Simulation summary

## bare Si(100), with buckled dimers (p(2×2)) versus amorphous HfO2 with 6.7 OH per nm², initial uptake of Ge2H6 with no inhibitor, precursor at 10 Pa
transition-state theory on r2SCAN+rVV10 (no better than guessing on published processes) results
remark: this method missed its lab check on sticking probabilities; first steps on ideal surfaces, not a film's selectivity; one patch of a glass that a learned potential made; the limits are for a further step that takes 1 s or no time; this approach missed its lab check on selectivity; uptake on HfO2 is rough
lower limit of log10 of the uptake rate on bare Si over that on HfO2 (400 °C): 4.8
lower limit of log10 of the uptake rate on bare Si over that on HfO2 (500 °C): 4.4
lower limit of log10 of the uptake rate on bare Si over that on HfO2 (600 °C): 3.1
upper limit of log10 of the uptake rate on bare Si over that on HfO2 (400 °C): 8.2
upper limit of log10 of the uptake rate on bare Si over that on HfO2 (500 °C): 7.5
upper limit of log10 of the uptake rate on bare Si over that on HfO2 (600 °C): 7.1